rev-vdW-DF2 run on rhombohedral S, pressurized to 1.5 GPa finished: lowest optical phonon at the zone centre (negative if imaginary) = 116.8 cm⁻¹
PET-MAD-S 1.6 (machine-learned potential) run on WNb2Pt in Amm2 finished: lowest optical phonon at the zone centre (negative if imaginary) = -67.11 cm⁻¹
r2SCAN meta-GGA run on Li6MoO6 (lithium molybdenum oxide) in R-3 finished: lowest optical phonon at the zone centre (negative if imaginary) = 182.6 cm⁻¹, mean electronic relative permittivity = 3.685, long-wavelength refractive index (mean over directions) = 1.920, birefringence (extraordinary less ordinary index) = -0.024
MACE-MPA-0+D3(BJ) (machine-learned potential) run on Ga2Se3S2 in Cm finished: lowest optical phonon at the zone centre (negative if imaginary) = -122.8 cm⁻¹
DFT (PBEsol) run on LiHg2InS4 (lithium mercury indium sulfide) in Pmn2_1 finished: lowest optical phonon at the zone centre (negative if imaginary) = 24.19 cm⁻¹
SevenNet-0 (machine-learned potential) run on intermetallic Ir7Cd in Fm-3m finished: lowest optical phonon at the zone centre (negative if imaginary) = 47.27 cm⁻¹
MACE-MPA-0 (machine-learned potential) run on ordered InP0.5As0.5 in P3m1 finished: lowest optical phonon at the zone centre (negative if imaginary) = 39.62 cm⁻¹
DFT-LDA run on Ge2CdBr6 in P-31m finished: lowest optical phonon at the zone centre (negative if imaginary) = 24.66 cm⁻¹
DFT (PBEsol) run on Al3In3Se2S4 in P1 finished: lowest optical phonon at the zone centre (negative if imaginary) = 31.79 cm⁻¹
PET-MAD-S 1.6 (machine-learned potential) run on intermetallic Mg4Pd3Cd in R-3m finished: lowest optical phonon at the zone centre (negative if imaginary) = 70.96 cm⁻¹
PET-OMat-S (machine-learned potential) run on intermetallic Mo3Ru4Ti in I4/mmm finished: lowest optical phonon at the zone centre (negative if imaginary) = 82.32 cm⁻¹
rev-vdW-DF2 run on W2CrMn in Fm-3m finished: lowest optical phonon at the zone centre (negative if imaginary) = 154.8 cm⁻¹
EAM (force field) run on intermetallic Co2Cu2Ni3 in Cm finished: lowest optical phonon at the zone centre (negative if imaginary) = 137.1 cm⁻¹
MACE-MPA-0 (machine-learned potential) run on intermetallic CoAg6 in R-3m finished: lowest optical phonon at the zone centre (negative if imaginary) = 27.87 cm⁻¹
DFT (PBEsol) run on Pd3AuSn6 in R-3m finished: lowest optical phonon at the zone centre (negative if imaginary) = 39.00 cm⁻¹
MACE-MPA-0 (machine-learned potential) run on Nb2Co2GeGa in Pmc2_1 finished: lowest optical phonon at the zone centre (negative if imaginary) = 67.37 cm⁻¹
DFT (PBEsol) run on intermetallic Pt2CuAl in Cmmm finished: lowest optical phonon at the zone centre (negative if imaginary) = -29.16 cm⁻¹
HSE06 hybrid DFT run on Al2SbBi in R-3m finished: lowest optical phonon at the zone centre (negative if imaginary) = 59.52 cm⁻¹
PET-OMAD-S (machine-learned potential) run on In4AlN3As2 in Cm finished: lowest optical phonon at the zone centre (negative if imaginary) = 51.79 cm⁻¹
DFT (PBEsol) run on Zn5SeTe4 in I-4 finished: lowest optical phonon at the zone centre (negative if imaginary) = 63.50 cm⁻¹
rVV10 run on Nb2Se5 in Pmmn finished: lowest optical phonon at the zone centre (negative if imaginary) = -48.85 cm⁻¹
r2SCAN meta-GGA run on intermetallic LaMnTiSn2 in I-4m2 (remark: doubtful) finished: lowest optical phonon at the zone centre (negative if imaginary) = 59.62 cm⁻¹
PET-OMat-S (machine-learned potential) run on ordered Sn0.3Ge0.7 in I-4m2 finished: lowest optical phonon at the zone centre (negative if imaginary) = 31.03 cm⁻¹
DFT (PBEsol) run on InAsS4 in I-4 finished: lowest optical phonon at the zone centre (negative if imaginary) = 68.65 cm⁻¹, mean electronic relative permittivity = 6.360, long-wavelength refractive index (mean over directions) = 2.522, birefringence (extraordinary less ordinary index) = 0.088
HSEsol run on Cu3Se2 (copper selenide) in R32 finished: lowest optical phonon at the zone centre (negative if imaginary) = 107.5 cm⁻¹
r2SCAN meta-GGA run on intermetallic TiFe4Ir in F-43m (remark: doubtful) finished: lowest optical phonon at the zone centre (negative if imaginary) = 113.7 cm⁻¹
PET-MAD-S 1.6+D3(BJ) (machine-learned potential) run on ordered In0.2Ga0.8P0.8Sb0.2 in Imm2 finished: lowest optical phonon at the zone centre (negative if imaginary) = 48.80 cm⁻¹
MACE-MPA-0 (machine-learned potential) run on Ga2AsBi in I-42d finished: lowest optical phonon at the zone centre (negative if imaginary) = 52.03 cm⁻¹
PET-MAD-S 1.6 (machine-learned potential) run on LaGaPBi in C222_1 finished: lowest optical phonon at the zone centre (negative if imaginary) = 31.09 cm⁻¹
SevenNet-l3i5+D3(BJ) (machine-learned potential) run on Sr3Bi2S4Te2 in R-3m finished: lowest optical phonon at the zone centre (negative if imaginary) = 27.47 cm⁻¹
PET-OMat-S (machine-learned potential) run on intermetallic Ti8Fe3Ag in P4/mmm finished: lowest optical phonon at the zone centre (negative if imaginary) = 48.20 cm⁻¹
PET-MAD-S 1.6 (machine-learned potential) run on KLiPb2S3 (potassium lithium lead sulfide) in Cm finished: lowest optical phonon at the zone centre (negative if imaginary) = 39.04 cm⁻¹